Computed values

Compound  Space group  Theory  Remark  Result
ScHf3Ni12  P4/mmm  r²SCAN  -  unscreened plasma energy of the conduction electrons 3.07 eV; lowest unscreened intraband plasma energy over electric-field directions 2.98 eV; lowest plasmon energy ħω_pl 15.25 eV; solar absorptance of an opaque sample 42 %; visible light transmission (VLT) through a 10 nm film 10 %; hyperbolic spectral bandwidth Δ(ħω) 0.00 eV
Ce2H4S  R-3m  r2SCAN shifted to the HSE06 gap  -  long-wavelength index of refraction 2.36; ion-clamped dielectric constant 5.55; 589 nm refractive index 2.50; optical birefringence (λ → ∞) 0.055; birefringence at 589 nm 0.074; optical absorption edge at 1 μm⁻¹ (direct transitions only) 2.65 eV
Ag2BeGeS4  I-4  r²SCAN  -  elastic constant C11 98.8 GPa; elastic constant C12 62.1 GPa; elastic constant C13 60.1 GPa; elastic constant C33 81.3 GPa; elastic constant C44 23.8 GPa; elastic constant C66 37.3 GPa
Y2RhIn  P4/mmm  r²SCAN  -  yttrium 4d density of states at the Fermi energy per eV per yttrium atom 0.41; rhodium 4d density of states at the Fermi energy per eV per rhodium atom 0.70; indium 5s density of states at the Fermi energy per eV per indium atom 0.055; indium 5p density of states at the Fermi energy per eV per indium atom 0.38
Mg8Ag  I4/mmm  r²SCAN  -  R at λ = 450 nm 90 %; R at λ = 550 nm 90 %; R at λ = 633 nm 89 %; R at λ = 650 nm 89 %
MgAgAu4  C2/m  r²SCAN  -  average net Bader charge per Mg atom 1.64 e; average net Bader charge per Ag atom 0.11 e; average net Bader charge per Au atom -0.44 e
Ruddlesden–Popper Sr3Ti2O7  -  r²SCAN  -  principal component of the electric field gradient at the titanium site -0.62 ×10²¹ V/m²; Ti-site field-gradient asymmetry parameter 0.00; Ti quadrupolar coupling magnitude 3.69 MHz; Ti NQR frequency ν_NQR (highest line) 0.791 MHz
Li3Cr3TiO8  R-3m  r²SCAN  -  avg. spin mag. moment per Cr (own + induced) 2.93 μ_B
RaAgAmSe3  Cmcm  r2SCAN+rVV10  -  mean atomic volume 28.3 Å3/atom
ZrVMo14  Cmmm  r²SCAN  -  resistivity–mean free path product along the worst axis 9.65 ×10⁻¹⁶ Ω m²
PdHf3S6  R-3  r²SCAN  -  shear modulus 24.6 GPa; Young's modulus E 65.1 GPa; Poisson ratio (ν) 0.32; mass per unit volume 6.73 g cm⁻³; bulk modulus −V(∂P/∂V) 59.4 GPa; A_U 5.6
Hf3Ti7Ga3Sb3  P-62m  r²SCAN  metallic, and in good metals electrons carry most of the heat  B/G ratio 1.92; longitudinal wave velocity 5.10 km s⁻¹; sound velocity v_T (shear mode) 2.83 km s⁻¹; Debye velocity 3.15 km s⁻¹; Debye temperature 356 K; glass limit of κ_lat 0.86 W/mK
ordered ScGe0.5Si0.5  P2_1/m  r²SCAN  -  average net Bader charge per Sc atom 1.47 e; average net Bader charge per Ge atom -1.51 e; average net Bader charge per Si atom -1.43 e
Cu2SbBr6  C2/m  r2SCAN+U+rVV10  -  Sb quadrupolar coupling magnitude 97.1 MHz; Sb NQR frequency ν_NQR (highest line) 28.7 MHz
Ca6CuSb2  P-62m  r2SCAN+rVV10  -  plasma frequency ω_p 1.61 eV; Fermi velocity v_F (rms) 5.06 ×10⁵ m/s; electrical resistivity times electron MFP 103 ×10⁻¹⁶ Ω m²; ħω_p,min 0.39 eV; max. plasma freq. 2.74 eV; figure of merit ρλ along the optimal transport axis 37.7 ×10⁻¹⁶ Ω m²
LaAu2Si  Cmcm  r²SCAN  -  calculated E_g 0.00 eV
La4IrSn2  C2/m  r²SCAN  -  bandgap calculated with spin–orbit coupling (SOC) 0.00 eV
YPdGa2Al  I-4m2  r²SCAN  -  number of 4d electrons per yttrium atom in filled states 2.0; occupied Y 4d band centre relative to E_F -2.15 eV; number of 4d electrons per palladium atom in filled states 9.3; occupied Pd 4d band centre relative to E_F -3.39 eV; number of 4s electrons per gallium atom in filled states 1.0; occupied Ga 4s band centre relative to E_F -7.23 eV
Sc5InGe2  I4/mcm  r²SCAN  -  resistivity–mean free path product along the worst axis 50.1 ×10⁻¹⁶ Ω m²
MnNiZn2  Fm-3m  r²SCAN  -  ratio of absorption cross-section to particle volume for a small sphere suspended in water at wavelengths of 400 to 700 nm 20 μm²/μm³; ratio of absorption cross-section to particle volume for a small sphere suspended in water at wavelengths of 700 to 1350 nm 8.3 μm²/μm³
Ba3Sr3As2P4  P-62m  r2SCAN + spin-orbit coupling  -  magnitude of the valence-band spin splitting 0.00 meV; CB spin splitting 0.00 meV
Fe6NiPd5  Immm  r²SCAN  -  Fe–Pd nearest-neighbor distance 2.59 Å; Fe–Ni nearest-neighbor distance 2.61 Å
TaV2Pd8  C2/m  r²SCAN  -  mean atomic volume 14.9 Å3/atom
Y3CSb  Cmmm  r²SCAN  -  Y–C nearest-neighbor distance 2.42 Å; Y–Sb nearest-neighbor distance 3.34 Å
La4RhPt  P2_1/m  r²SCAN  -  mean atomic volume 29.8 Å3/atom
La2RhPd3Sn4  P-4m2  r²SCAN  -  lanthanum 5d density of states at the Fermi energy per eV per lanthanum atom 0.82; lanthanum 4f density of states at the Fermi energy per eV per lanthanum atom 0.088; rhodium 4d density of states at the Fermi energy per eV per rhodium atom 1.06; palladium 4d density of states at the Fermi energy per eV per palladium atom 0.26; tin 5s density of states at the Fermi energy per eV per tin atom 0.047; tin 5p density of states at the Fermi energy per eV per tin atom 0.44
Ti8C3N4  C2/m  r²SCAN  -  unscreened plasma energy of the conduction electrons 3.70 eV; lowest unscreened intraband plasma energy over electric-field directions 3.49 eV; lowest plasmon energy ħω_pl 12.41 eV; quasi-static Q_LSPR (−ε_1/ε_2) at 633 nm 0.14; solar absorptance of an opaque sample 45 %; visible light transmission (VLT) through a 10 nm film 34 %
La8Si5As  I-4  r²SCAN  metallic, and in good metals electrons carry most of the heat  B/G ratio 1.87; longitudinal wave velocity 4.13 km s⁻¹; sound velocity v_T (shear mode) 2.31 km s⁻¹; Debye velocity 2.57 km s⁻¹; Debye temperature 249 K; glass limit of κ_lat 0.52 W/mK
NiRh3Zn4  P4/mmm  r²SCAN  -  R at λ = 450 nm 51 %; R at λ = 550 nm 52 %; R at λ = 633 nm 55 %; R at λ = 650 nm 55 %
Cu8Ga2Si  C2/m  r²SCAN  -  copper 3d density of states at the Fermi energy per eV per copper atom 0.092; gallium 4s density of states at the Fermi energy per eV per gallium atom 0.063; gallium 4p density of states at the Fermi energy per eV per gallium atom 0.36; silicon 3p density of states at the Fermi energy per eV per silicon atom 0.46
CrNi6Au  P4/mmm  r²SCAN  -  Cr-projected spin moment magnitude from a calculation with spin-orbit coupling 2.49 μ_B; net spin moment with SOC 2.41 μB per formula unit
Ca2Cu5Si3  Ibam  r²SCAN  -  ⟨V_Bader⟩(Ca) 13.0 Å^3; ⟨V_Bader⟩(Cu) 15.8 Å^3; ⟨V_Bader⟩(Si) 18.5 Å^3